Calculated properties

Q: What does HSE06 hybrid DFT give for ScInAl2N4 [C2/m] (+0.8% biaxial strain in the (100) plane)?
A: The calculated minimum direct energy gap is 3.331 eV.

Q: What does DFT-LDA give for Li<sub>3</sub>LaAs<sub>2</sub> [P-3m1]?
A: The calculated bandgap energy is 0.39 eV.